Computed values

Crystal; Space group; System; Theory; Remark; Valence band maximum below the vacuum level [eV]; experimental value
Ga2TeSe; #186; sheet, number of layers: 4; r²SCAN+D3(BJ); doubtful; 5.67; -
SnCrTe3; -; sheet; PBE+U; -; 4.71; -
chalcopyrite-type ZnSnSb2(110) slab; -; film thickness 8.9 Å; PBE+D3; -; 4.41; -
TiGeO4(010) slab; #65; film thickness 9.8 Å; DFT-PBE; -; 7.44; -
rock-salt BaTe; Fm-3m; (110) surface, 12.3 Å film; PBE+rVV10L; -; 3.87; BaTe (cubic, Fm-3m): ionisation energy = 4.8 eV (298 K, photoelectric threshold)
LiAlPI(11-20) slab; #160; film thickness 4.2 Å; vdW-DF-cx; doubtful: the cells may differ in a second way, such as a distortion that only some of them made, so their differences needn't come from the stated change; 5.33; -
MgZnO2; -; (001) film, film thickness ~11 Å; DFT-PBE; -; 4.46; -
CdGeI4; #6; sheet, 1-layer-thick film; HSE06@PBE; -; 6.29; -
hexagonal InN(10-10) slab; -; film thickness 6.2 Å; DFT-r2SCAN; -; 5.26; -
SnGe4Si(11-20) slab; #156; H-passivated thin film, t = 6.2 Å; DFT (LDA); -; 4.69; -
GaAlN2(11-20) slab; #160; film thickness 9.4 Å; DFT-PBEsol; -; 5.74; -
InAl4P3As2(11-20) slab; #160; film thickness 6.0 Å; DFT-PBE; -; 5.45; -